Formula & Space group & Method & Remark & Energy of mixing from CsCO and RbCO in the I4/mmm structure [meV/atom] \\
\hline
CsRb3C4O4 & Amm2 & r2SCAN meta-GGA & doubtful: the cell and its end members may not have kept one structure & 8.260 \\
Cs3RbC4O4 & Amm2 & r2SCAN meta-GGA & doubtful: the cell and its end members may not have kept one structure & 6.923 \\